Calculated properties

At the DFT-LDA level, Ti7VC2N6 (P1, no. 1) shows a density of states within about 0.4 eV of the Fermi level of 0.408 states/eV per atom.
According to DFT-LDA, Au substituting for In (Au_In) in MgAgCuIn (F-43m, no. 216) (1 out of 8) has a density of states within about 0.4 eV of the Fermi level of 0.230 states/eV per atom.
At the r2SCAN meta-GGA level, YPd5Sn (P4/mmm) shows a density of states within about 0.4 eV of the Fermi level of 0.200 states/eV per atom.
At the DFT (PBEsol) level, Ta substituting for vanadium (Ta_V) in YV4Fe8 (I4/mmm, no. 139) (1 out of 8) (remark: doubtful) shows a density of states within about 0.4 eV of the Fermi level of 1.186 states/eV per atom, a spin polarisation near the Fermi level of -6.01 %, a net spin moment of the cell of 15.22 μB and a largest spin moment on one atom of 1.334 μB.
According to MS1, Cu substituting for Ni (Cu_Ni) in NiP2 (Pnnm, no. 58) (1 out of 8) has a density of states within about 0.4 eV of the Fermi level of 0.252 states/eV per atom.
According to DFT (PBEsol), a neutral missing Ba atom (v_Ba) (next to 2 Cu, 2 Ge and 8 Si) in Ba2CuGeSi2 (Fmmm, no. 69) (24-atom host supercell) has a density of states within about 0.4 eV of the Fermi level of 0.426 states/eV per atom.
According to HSE06 hybrid DFT, a neutral B-on-Zn antisite in Sc2Rh5ZnB2 (P4/mbm) (40-atom cell) has a density of states within about 0.4 eV of the Fermi level of 0.273 states/eV per atom.
According to HISS, B substituting for Se (B_Se) (site 1 of 2) in Sc8As3PSe4 (R-3m, no. 166) (1 out of 8) has a density of states within about 0.4 eV of the Fermi level of 0.234 states/eV per atom.
According to DFT-LDA, a neutral missing Ge atom (Va_Ge) in Ti3VSi2Ge2 (Pmmm, no. 47) (32-atom host supercell) has a density of states within about 0.4 eV of the Fermi level of 0.761 states/eV per atom.
According to BLYP, Ga substituting for Zn (Ga_Zn) in La13Zn2 (P-1, no. 2) (1 out of 4) has a density of states within about 0.4 eV of the Fermi level of 1.471 states/eV per atom.
According to DFT (PBEsol), neutral Nb on the Mo site (Nb_Mo) in NbWMo2Si8 (I4/mmm, no. 139) (24-atom host supercell) has a density of states within about 0.4 eV of the Fermi level of 0.260 states/eV per atom.
According to HSE06 hybrid DFT, AuSn4Sb (C2/c) has a density of states within about 0.4 eV of the Fermi level of 0.421 states/eV per atom.